{"formula": "ZrSiO₄", "sg": "I4₁/amd", "case": "substitutional Ge on the Zr site", "xc": "HSE06", "minimum Ge–O interatomic distance in charge state +2 [Å]": 1.85, "off-centre displacement of the Ge atom at charge +2 [Å]": 0.50, "minimum Ge–O interatomic distance in charge state 0 [Å]": 1.92, "off-centre displacement of the Ge atom at charge 0 [Å]": 0.32, "minimum Ge–O interatomic distance in charge state -2 [Å]": 2.24, "off-centre displacement of the Ge atom at charge -2 [Å]": 0.01}